Computed values

| Compound | Symmetry | Functional | Calculated band gap [eV] |
|---|---|---|---|
| Cs2 F6 Ga1 Li1 | P-3m1, #164 | HSE06 hybrid DFT | 8.62 |
| Tl2Nb2F11 | I4/mmm | r2SCAN meta-GGA | 0.00 |